Calculated properties

With r2SCAN+rVV10, we obtain for the reaction In(CH3)3(g) → In(CH3)2* + CH3* (dissociative adsorption; In(CH3)2 goes to the N atom and CH3 to the Ga atom) at two bonded surface atoms (bare Ga and bare N) on clean GaN(10-10) (1.32 nm² cell) an In-N bond length of the newly formed bond in the product of 2.15 Å and a C-Ga bond length of the newly formed bond in the product of 1.98 Å.
Calculations on an adatom of O on free-standing monolayer 1T-HfS2 with HSE06 (remark: the same atoms are lower as another defect; not checked against measurements) yield a binding energy of the free neutral atom to the sheet (positive if bound) of 3.16 eV.
Calculations on hexagonal YNi2Al3 (P6/mmm) (r2SCAN-optimized geometry) with r2SCAN + Boltzmann transport with a constant relaxation time (remark: this method missed its lab check on Hall coefficients for a constant mean free path; the mean Hall coefficient's sign depends on the scattering that is assumed) yield an ordinary R_H at 295 K (H ∥ a, low-field limit, negative if electron-like) of 3.18 ×10⁻¹⁰ m³/C, a low-field ordinary Hall coefficient R_H at 295 K for B ∥ c of -1.50 ×10⁻¹⁰ m³/C and a direction-averaged ordinary low-field Hall coefficient R_H at 295 K (negative for electrons) of 1.62 ×10⁻¹⁰ m³/C.
With rev-vdW-DF2//r2SCAN+rVV10, we obtain for the reaction PH3(g) → PH2* + H* (dissociative adsorption) at the two atoms of one dimer (bare Si and bare Si) on bare Si(001)-2×1 surface with one Sn atom occupying the closest equivalent top-layer position that has no bond to the site (2.36 nm² supercell) (remark: not checked against measurements; the adsorbed state is at another site) a binding energy before reaction (negative if bound) of -1.24 eV.
Calculations on Y-doped wurtzite GaN with Y on 8.33% of cation sites (zero stress, one Ga44Y4N48 special quasirandom structure (SQS)) with r2SCAN+rVV10 yield a (Z*_11 + Z*_22)/2 of Ga, mean, with axis 3 along c of 2.65 e, a mean BEC of Ga along c of 2.78 e, a (Z*_11 + Z*_22)/2 of Y, mean, with axis 3 along c of 3.21 e, a mean BEC of Y along c of 3.47 e, a (Z*_11 + Z*_22)/2 of N, mean, with axis 3 along c of -2.70 e and a mean BEC of N along c of -2.83 e.
Calculations on the gas-phase reaction WOF4 + NH3 → WOF3(NH2) + HF with r2SCAN-D4//PBE0-D3(BJ) (remark: not checked against measurements; the barrier from the reactants' complex may be much higher) yield a single-step enthalpy of the transition state relative to separated reactants at 298 K of 72.6 kJ mol⁻¹.
With HISS, we obtain for a sulfur-on-oxygen substitution in α-quartz SiO2 (P3221) (M_tot = 0 μ_B at q = +2, M_tot = 1 μ_B at q = +1) (remark: it has rearranged away from the named sites; the same atoms are lower as another defect) a mass-weighted structural difference ΔQ = (Σ m_i ΔR_i²)^½ between charge states +2 and +1 of 9.28 amu^½ Å and a maximum atomic displacement between charge states +2 and +1 of 0.77 Å.
Calculations on interstitial O in loosely packed, low-density amorphous InGaZnO4 (4.75 g/cm³) (at a site where it rests at charge 0 as a peroxide ion, with O bonded to Zn at 1.96 Å, Ga at 2.13 Å, and O bonded to Zn at 2.02 Å, In at 2.16 Å) with HSE06 (remark: a learned potential made the glass; not checked against measurements, and a related check on crystals missed; one site in one model) yield a trap level E_t − E_v (0/−2) of 1.75 eV.
With PBE0-D3(BJ)//ωB97X-D3(BJ), we obtain for the gas-phase DEA reaction IrBr3 + e⁻ → IrBr2 + Br⁻ (remark: not checked against measurements) a thermodynamic threshold energy at 0 K of -1.10 eV.
With harmonic transition-state theory on optB88-vdW//rev-vdW-DF2, we obtain for the formation of CH2* and OH* from CH2OH* on (021)-oriented C49-TiSi2 with silicon termination (axis convention a < c < b) (remark: the same calculation in rev-vdW-DF2 missed its lab check on barriers; the surface itself rearranges) a log₁₀ of the forward rate constant k_f (s⁻¹) at 200 °C of 5.0, a log₁₀ of the forward rate constant k_f (s⁻¹) at 300 °C of 6.4, a log₁₀ of the forward rate constant k_f (s⁻¹) at 400 °C of 7.4 and a log10 of the reverse rate constant in s⁻¹ at 300 °C, per site at unit coverages of -5.5.
With RPBE//rev-vdW-DF2, we obtain for H* on Mo(110) with 7.1 pre-adsorbed Cl* per nm² (supercell area of 1.12 nm²) (remark: the same calculation in rev-vdW-DF2 missed its lab check on clean surfaces) an E_form (ref. H2(g)) of -0.10 eV and an adsorption energy penalty vs. the clean surface (positive = weaker binding) of 0.48 eV.
With HSE06, we obtain for Te_ad on free-standing ML 2H-MoS2 (remark: a charge is only barely stable; such values missed their lab check) a trap level E_t − E_v (+1/0) of 0.04 eV, a donor ionization energy (+1/0) of 2.19 eV and an ε(+1/0) − E_vac of -6.34 eV.
Calculations on tetragonal Cr5B3 (I4/mcm) (r2SCAN-optimized geometry) with LAK yield a ρλ along the a axis at constant λ of 8.59 ×10⁻¹⁶ Ω m², a resistivity–mean free path product for transport along c, constant-λ approximation of 7.30 ×10⁻¹⁶ Ω m² and a product of bulk resistivity and electron mean free path ρ_0λ (constant λ, conductivity averaged over directions) of 8.11 ×10⁻¹⁶ Ω m².
With HSE06 on r2SCAN geometries, we obtain for an In atom (bonded to 6 O at 2.11 to 2.42 Å) in amorphous In-Ga-Zn oxide (In:Ga:Zn = 1:1:4) (defect-free, quenched sample 1) (remark: such values missed their lab check, which had only other elements; a learned potential made the glass; the sign means little, as η is near 1) a ¹¹⁵In NQCC (C_Q) of -242 MHz.
With rev-vdW-DF2, we obtain for an ordered monolayer of the thiol C12H10S (R-SH → RS* + H*, R = biphenyl-4-yl, H* on a surface anion) on bare (101) surface of anatase TiO2 (coverage 5.17 molecules nm⁻², 2 per surface cell) (remark: not checked against measurements) a per-molecule reaction energy ΔE_r (from the uncoated surface and gaseous reactant, ΔE_r < 0 favorable) of -0.84 eV and an area-normalized reaction energy with respect to the uncoated substrate and the vapor (negative values favorable) of -4.3 eV/nm².
With HSE06, we obtain for a Si dangling bond back-bonded to three Si atoms near the HfSiO4/Si(001) interface (d = 0.7 Å into Si, interface 1: upper Si(001)/HfSiO4) (remark: one site in one model) a total spin magnetic moment (q = +1) of 0.00 μ_B, a shortest bond length of the Si atom, to Si, charge state +1 of 2.295 Å and an IAO charge on the silicon atom (q = +1) of 0.24 e.
With r2SCAN with semicore states, we obtain for an In atom (bonded to 6 O at 2.09 to 2.25 Å) in amorphous mixed oxide of indium, gallium and zinc in the atomic proportions 10:1:1 (sample 2, generated by quenching, no defect introduced) (remark: such values missed their lab check, which had only other elements; a learned potential made the glass) a ¹¹⁵In NQCC (C_Q) of 142 MHz.
With LAK on r2SCAN geometries, we obtain for an O atom (bonded to 3 In and 1 Ga at 1.90 to 2.30 Å) in amorphous mixed oxide of indium, gallium and zinc in the atomic proportions 2:3:1 (sample 2, generated by quenching, no defect introduced) (remark: such values missed their lab check; a learned potential made the glass) a C_Q(¹⁷O) of -2.14 MHz.
With TASK on r2SCAN+rVV10 geometries, we obtain for a short-circuited Al(111)/wurtzite Al0.67Sc0.33N(0001)/Al(111) capacitor (8 cation planes thick, ordered alloy with zigzag chains of the rarer cation, fcc Al strained to fit the film, abrupt single-domain model, with 1 N added for each outermost cation at its top interface, polarized toward the top interface) (remark: the same calculation in HSE06 missed its lab check; an electrode reconstructed; a band edge is near the Fermi level in r2SCAN+rVV10, so carriers may spill into the film) a conduction-band offset from the electrode Fermi level (P away from the interface) of 1.01 eV, a φ_Bn at the interface where P points from the film into the electrode of 0.32 eV, a Schottky barrier for holes Φ_Bp (P away from the contact) of 2.79 eV and a Schottky barrier for holes Φ_Bp (P toward the contact) of 3.49 eV.
With DD-PBE0 on HSE06 geometries, we obtain for the oxygen vacancy in ferroelectric orthorhombic HfO2 (charge -1, spin 1/2, on the O site with 4 Hf at a mean 2.18 Å, about C1 symmetry, nucleus: Hf with 6 O at 2.10 to 2.22 Å, 3.31 Å from the atom with the most spin) (remark: hardly checked against measurements for such a metal; the electron may be partly the host's own; the orbital term is left out, and may be large; the isotropic part lacks core polarization) a Hf-177 isotropic HFCC of -18.8 MHz and a dipolar ¹⁷⁷Hf hyperfine coupling constant T (A∥ = a_iso + 2T) of 5.40 MHz.
With CCSD(T)//PBE0-D3(BJ), we obtain for the gas-phase reaction CH3CH(CH3)NCCHNC(CH3)CH3 → CH3C(CH3)NCHCNH + CH3CHCH2 (remark: not checked against measurements) a 298 K enthalpy of reaction of 86.6 kJ mol⁻¹.
With ωB97M-V//ωB97X-D3(BJ), we obtain for the gas-phase dissociation TiCp2Me2⁺ → TiCp2Me⁺ + CH3 (remark: not checked against measurements) a dissociation energy at 0 K of 0.41 eV.
With PBE0-D3(BJ)//ωB97X-D3(BJ), we obtain for the gas-phase dissociative ionization e⁻ + TiCpH3 → TiCpH2⁺ (rearranged) + H + 2 e⁻ (remark: not checked against measurements) a thermodynamic threshold energy at 0 K of 8.49 eV.
With LAK on r2SCAN geometries, we obtain for an O atom (bonded to 3 In and 1 Ga; 3.33 Å from the defect) at interstitial H (charge -1; as a hydroxyl; nearest metals In at 2.6 Å, Ga at 2.6 Å, In at 2.6 Å, Ga at 2.9 Å and Ga at 3.3 Å) in amorphous mixed oxide of indium, gallium and zinc in the atomic proportions 1:2:1 (remark: such values missed their lab check; a learned potential made the glass; metals trap two of the electrons, and in HSE06 such forms are almost never as stable as charge +1; includes a lasting rearrangement of the glass) a C_Q(¹⁷O) of 3.67 MHz.